When the gas-phase protolysis Ru(C2H5)Cp(CO)2 + HCOOH → Ru(HCOO)Cp(CO)2 + C2H6 is calculated with PBE0-D3(BJ) on a saddle from the learned potential OrbMol-v2 (remark: not checked against measurements; DFT didn't confirm this saddle), the saddle-point electronic energy relative to the reactant asymptote on the singlet PES (step 2 of 2) is 114.5 kJ/mol.
When the gas-phase addition MoOCl4 + BH3 → MoH(BH2O)Cl4 is calculated with PW6B95-D3(BJ) on a saddle from the learned potential OrbMol-v2 (remark: not checked against measurements; DFT didn't confirm this saddle), the saddle-point electronic energy relative to the reactant asymptote on the singlet PES (step 2 of 2) is -20.1 kJ/mol.